| Compound | Space group | Theory | Result |
|---|---|---|---|
| sodium tin iodide NaSnI3 | Imm2 | HSE | calculated minimum direct band gap 2.17 eV |
| palladium monogermanide | Pm-3m | r²SCAN | optical transmission window width above the lowest-energy plasmon 0.00 eV; width of the photon-energy interval showing hyperbolic behaviour 0.00 eV; C* 28; L* colour parameter 89; redness (a*) -4; b* color value (+ yellow, − blue) 27 |